First-principles data

Within DFT-r2SCAN, a neutral As-on-B antisite defect (As_B) (site 9 of 9) in B₁₂P₆As₃BiSb₂ (Pm, No. 6) (24-atom supercell, referenced to the pure elements) (remark: doubtful: the cell, or its vacuum, may be too small for this result) is found to have a defect formation energy of 3.3 eV.
Within PET-MAD-S 1.6 (machine-learned potential), a neutral Se-on-S antisite defect (Se_S) in NbWSSe₃ (P3m1, No. 156) (24-atom supercell, referenced to the pure elements) (remark: doubtful: it includes the strain energy of another functional's geometry) is found to have a defect formation energy of 0.5 eV.
A neutral Al vacancy (site 3 of 5) in Al5P2As3 (R3m) (70-atom cell, from the pure elements) was studied in PET-OMat-S (machine-learned potential), where its defect formation energy equals 4.5 eV.
Within PBE+rVV10L, a neutral Ge vacancy (V_Ge) (site 4 of 5) in Ge₇Si (Pmm2, No. 25) (biaxially strained by +3% in the (100) plane ({110} in cubic notation), cell of 32 atoms, silicon-rich conditions) is found to have a defect formation energy of 3.1 eV.
Within DFT-PBE, a neutral interstitial Li atom (Liᵢ) in CaIn₂As₂ (P6₃/mmc, No. 194) (30-atom supercell, referenced to the pure elements) is found to have a defect formation energy of 0.0 eV.
Within PET-OMAD-S+D3(BJ) (machine-learned potential), a neutral S-on-Se antisite defect (S_Se) (site 1 of 3) in Sb₄SSe₃Te₂ (P1, No. 1) (30-atom supercell, referenced to the pure elements) is found to have a defect formation energy of -0.1 eV.
Within DFT-PBE, a neutral interstitial Cu atom (Cuᵢ) in HfWO₄ (P4/mmm, No. 123) (24-atom supercell, referenced to the pure elements) is found to have a defect formation energy of 4.8 eV.
A neutral Br vacancy (V_Br) in rock-salt AgBr (32-atom supercell, Ag-rich conditions) was studied in DFT-PBEsol, where its defect formation energy equals 0.7 eV.
Within DFT-PBEsol, neutral interstitial Si (Siᵢ) in PtPdSi₂ (P2₁/m, No. 11) (32-atom supercell, referenced to the pure elements) (remark: doubtful) is found to have a defect formation energy of 4.2 eV.
A neutral Se vacancy (V_Se) in Ga₂TeSe (P6̄m2, No. 187) (32-atom supercell, referenced to the pure elements) was studied in PBE+D3(BJ), where its defect formation energy equals 3.1 eV.
A neutral Se vacancy (V_Se) (next to 2 Ta and 1 Zr) in a sheet of HfZrTaSe₆ (27-atom supercell, referenced to the pure elements) was studied in PET-OMat-S (machine-learned potential), where its defect formation energy equals 2.4 eV.
Within PET-OMat-S (machine-learned potential), a neutral S vacancy (site 4 of 4) in Sn4S5Se2Te (Cm) (24-atom cell, from the pure elements) is found to have a defect formation energy of 1.1 eV.
Within DFT-PBE, a neutral C vacancy (V_C) (next to 3 Ta and 3 Zr) in ZrTa₂C₃ (P3̄m1, No. 164) (24-atom supercell, referenced to the pure elements) is found to have a defect formation energy of 1.1 eV.
A neutral interstitial Li atom (Liᵢ) in NbS₂Cl₂ (C2/m, No. 12) (30-atom supercell, referenced to the pure elements) was studied in PBE+D3(BJ), where its defect formation energy equals -1.0 eV.
Within DFT-r2SCAN, a neutral interstitial F atom (Fᵢ) in Sc₂InN₃ (P3̄m1, No. 164) (24-atom supercell, referenced to the pure elements) (remark: doubtful: it includes the strain energy of another functional's geometry) is found to have a defect formation energy of 1.5 eV.
A neutral Ge vacancy (site 2 of 3) in SnGe (P3m1) (24-atom cell, Ge-rich) was studied in PET-OMat-S (machine-learned potential), where its defect formation energy equals 0.5 eV.